First-principles data

r²SCAN with the gap of HSE06, with independent particles gives CsCdP (space group P6_3/mmc, no. 194) (gap: HSE06, wavelength: 2000, height: 310) a n_max at 2000 nm of 3.13.